DFT results

SrAgTiNbO6 [I-4] by DFT-r2SCAN → volume 12.1 Å³ per atom